{"formula": "Yb2Th3", "sg": "P-3m1", "xc": "r2SCAN", "formation energy per atom [eV atom⁻¹]": 0.0}
{"formula": "Rb₃BaAu₂Sn₂", "sg": "R3̄m", "case": "without spin polarization", "xc": "PBE", "formation energy per atom [eV atom⁻¹]": -0.4}